Calculated properties

| Formula | Space group | Method | Reflectance (450 nm) [%] | Reflectance (550 nm) [%] | Reflectance (633 nm) [%] | Reflectance (650 nm) [%] |
|---|---|---|---|---|---|---|
| MgZn2Ga3 | Cmmm | r²SCAN | 87 | 85 | 84 | 84 |
| Ta4Mo3 | I4/mmm | r²SCAN | 52 | 55 | 54 | 54 |
| La6As2TeS3 | C2/m | r2SCAN+rVV10 | 25 | 21 | 11 | 9 |
| NiPdB | P2_1/m | r²SCAN | 56 | 53 | 55 | 56 |
| ZnZr4N3 | P6_3/mmc | r²SCAN | 57 | 59 | 58 | 58 |
| Y5Ga3 | P4/ncc | r²SCAN | 33 | 48 | 61 | 62 |
| Ta2Nb3B6 | Cmmm | r²SCAN | 47 | 52 | 54 | 55 |
| Zr2AlN | P63/mmc | r²SCAN | 55 | 52 | 47 | 47 |
| Ti4NbN4 | I4/m | r²SCAN | 58 | 66 | 67 | 66 |
| AmPt | Cmcm | r²SCAN | 47 | 47 | 47 | 47 |
| LaWGe3 | P6_3/mmc | r²SCAN | 52 | 50 | 47 | 47 |
| SrIrSn2 | P2_1/m | r²SCAN | 37 | 45 | 51 | 51 |